Calculated properties

formula, symmetry, case, theory, result
Sc2AsS, R-3m, -, DFT (PBEsol), density 4.43 g/cc; energy above the convex hull of competing phases 7 meV/atom; N(EF) 0.38 per eV per atom
tetragonal MgBeSi2N4, I-4, -, DD-r2SCANH, calculated energy band gap 5.60 eV
triclinic ZrSn4O10, P-1, (1 1 2) surface, DFT (r2SCAN), surface energy σ 1.21 J m-2
LiNdBi, Pnma, (001) surface, r2SCAN+rVV10, surface energy σ 0.88 J m-2
CeNi2GeN, Cmcm, -, DFT (r2SCAN), elastic shear modulus 81 GPa; E 210 GPa
orthorhombic ScCoSi, Pnma, -, DFT (PBEsol), net magnetization 0.00 μB per atom
rhombohedral Gd3InO6, R-3, -, r2SCAN+rVV10, E_form -3.30 eV per atom
Co2Al2Si, P-3m1, "(11-20) surface, no spin", DFT (r2SCAN), surface energy σ 2.06 J m-2
monoclinic PdAg8Ge7Si8P24, Cm, -, DFT (r2SCAN), calculated energy band gap 0.00 eV
orthorhombic Sr2Al6O11, Pnnm, -, DFT (r2SCAN), ε(0) 10.7
rhombohedral CuSbP2Te6, R-3, (10-17) surface, r2SCAN+rVV10, surface energy σ 0.28 J m-2
TaRuB, Pmma, (311) surface, RPBE, H adsorption energy (RPBE) -0.81 eV; N adsorption energy (RPBE) -1.56 eV; difference in energy of adsorption (H minus N) at the GGA-RPBE level 0.751 eV
monoclinic Cu2ZnSiTe2S2, C2, -, "HSE06 with spin-orbit coupling where it matters, averaged at 300 K, over all directions", average effective mass of holes with the HSE06 hybrid functional 0.69 m0
triclinic Li2W2O7, P-1, -, "the study of doping limits (r2SCAN, against HSE06's band edges)", p-type Fermi-level pinning energy above the valence-band maximum 2.17 eV
Ag2CdSiTe3Se, Cm, (010) surface, the study of adsorption in HSE06 (starting from r2SCAN+rVV10's structures), E_ads(S) from HSE06 0.23 eV
orthorhombic Sr2Pd3Sb3, Immm, -, DFT (r2SCAN), mean atomic volume 25.0 Å³/atom